crystal & symmetry & system & method & γ$_{surf}$ [J m-2] \\
\hline
tetragonal LaCuAl$_3$ & I4mm & (103) facet & DFT (r2SCAN) & 1.42 \\
MgZnGa2S5 & Pm & (001) surface & DFT (r2SCAN) & 0.03 \\
monoclinic CuMgInTe$_3$ & Cm & (010) facet & r2SCAN+rVV10 & 0.46 \\
Zr6CN3 & R3 & (10-11) surface & DFT (r2SCAN) & 2.25 \\
trigonal AlHf$_3$N$_5$ & P$\bar{3}$1m & (2$\bar{1}$$\bar{1}$2) facet & DFT (r2SCAN) & 1.02 \\
orthorhombic RuOsTe$_4$ & P2$_1$2$_1$2$_1$ & (110) facet & r2SCAN+rVV10 & 1.42 \\
hexagonal K$_2$Br & P6$_3$/mmc & (10$\bar{1}$5) facet & r2SCAN+rVV10 & 0.21 \\
SmCo2RuB2 & Cmmm & (131) surface & DFT (r2SCAN) & 2.16 \\
trigonal Ca$_4$YSb$_3$ & P$\bar{3}$1m & (10$\bar{1}$1) facet & DFT (r2SCAN) & 0.66 \\
rhombohedral KNa$_{11}$Rh$_6$F$_{36}$ & R3 & (11$\bar{2}$0) facet & DFT (r2SCAN) & 0.31 \\
Ba3ZnO4 & P4/mmm & (110) surface & DFT (r2SCAN) & 0.55 \\
LiPt4Sn7 & P-43m & (111) surface & DFT (r2SCAN) & 0.64 \\
CeMgZr3N6 & P21/m & (11-1) surface & DFT (r2SCAN) & 1.41 \\
tetragonal BaCaScGaSnO$_3$ & P4/nmm & (201) facet & DFT (r2SCAN) & 0.76 \\
Rb2Na & P63/mmc & (20-23) surface & r2SCAN+rVV10 & 0.10 \\
SrZr3N4 & R-3m & (01-18) surface & DFT (r2SCAN) & 1.19 \\